First-principles data

AgP2BiSe6 (R-3), two-dimensional crystal, 1 ML by HSE06@PBE (remark: doubtful) → electron affinity 3.72 eV
Si3GeSn2 (P3m1) by rev-vdW-DF2 → density of states within about 0.2 eV of the Fermi level 0.237 states/eV per atom
monoclinic Cu2GeS3 (Cc) by r2SCAN → shortest distance between two atoms 2.209 Å
TaNbCl8 (C2) by HSE06 → calculated band gap 2.07 eV
ordered Li2S0.5Se0.5 (R-3m) by PBE → elastic constant C13 17.89 GPa, elastic constant C33 78.61 GPa, elastic constant C44 28.79 GPa, Poisson's ratio (Hill average) 0.196, longitudinal speed of sound in a polycrystal 5.806 km/s, transverse speed of sound in a polycrystal 3.572 km/s
Au3Cu3Sn2 (Amm2), neutral interstitial H (H_i), 32-atom simulation cell by PBEsol → density of states within about 0.4 eV of the Fermi level 0.267 states/eV per atom
MoSeTe (P-3m1), two-dimensional crystal, thickness of 3 layers by revTPSS (remark: doubtful) → ionization energy 5.00 eV
B6C3Se2S, two-dimensional crystal by PBEsol → calculated band gap 0.84 eV
CsCl-type GaCo(110) slab, 12.2 Å thick layer by WC (remark: doubtful: it includes the strain energy of another functional's geometry) → surface energy 1.85 J/m2
CoCu2(0001) slab (P-3m1), 19.0 Å thick layer by revPBE → net moment 0.55 μB/atom
cubic ZrOS(001) slab, 5.7 Å thick layer by HSE06@PBE → calculated band gap 3.52 eV
wurtzite CdTe (P63mc), (11-20) surface, 11.7 Å film by PET-MAD-S 1.6 (machine-learned potential) → surface energy 0.25 J/m2
GaAlNP (P3m1), neutral vacancy on the P sublattice (V_P), 36-atom simulation cell, with respect to the elemental phases by PBE (remark: doubtful: it includes the strain energy of another functional's geometry) → defect formation energy 1.43 eV
ordered Sc0.5In0.5N, (11-20) thin film, around 7 angstroms thick, outermost scandium swapped out for gallium by RPBE → electron affinity 4.10 eV
GaP3O9 (Cc) by r²SCAN+D3(BJ) → mean electron mass 0.56 m_e
ordered Hf0.5Ti0.5Se2 (Pc) by r2SCAN → calculated widest gap near the Fermi level 0.305 eV, calculated gap between filled and empty levels 0.305 eV
ordered Sn0.125Ge0.625Si0.25 (P3m1), Bi replacing Sn (Bi_Sn), 1 out of 4 by SCAN (remark: doubtful: it includes the strain energy of another functional's geometry) → substitution energy 1.09 eV
Ba2SrSn3O9 (P4/mmm), Fe replacing Sn (Fe_Sn) (site 1 of 2), 1 out of 6 by PBEsol → largest spin moment on one atom 3.172 μB
cubic InN(110) slab, 3.6 Å thick layer by LDA → calculated smallest direct gap 1.158 eV; vs lab value: bulk InN (zincblende, F-43m): band gap = 0.61 eV (direct)
NbW(100) slab (Cmmm), 11.3 Å thick layer by PBE → density of states within about 0.2 eV of the Fermi level 1.201 states/eV per atom
Cd3ZnTe3Se (Amm2) by Stillinger-Weber (force field) → volume 30.9 Å³/atom
wurtzite BP (P63mc), (11-20) surface, 11.2 Å film by PBE+D4 → surface energy 2.12 J/m2
Hf3ZrN4Cl4 (Cm), two-dimensional crystal, thickness of 2 layers by PBE+D3(BJ) → ionization energy 6.56 eV
As (Cmce), sheet, 5 layers by r²SCAN+D4 → electron affinity 4.22 eV